Calculated properties

When LuZn3 in Pnma is calculated with r2SCAN, the interband part of Im ε(ω) at a photon energy of 3 eV is 14 and the interband part of Im ε(ω) at a photon energy of 5 eV is 6.6. When Ba2AlSn2 in C2/m is calculated with r2SCAN, the interband part of Im ε(ω) at a photon energy of 0.5 eV is 14, the interband part of Im ε(ω) at a photon energy of 0.75 eV is 13, the interband part of Im ε(ω) at a photon energy of 1 eV is 14, the interband part of Im ε(ω) at a photon energy of 1.25 eV is 12, the interband part of Im ε(ω) at a photon energy of 1.5 eV is 13 and the interband part of Im ε(ω) at a photon energy of 2 eV is 16.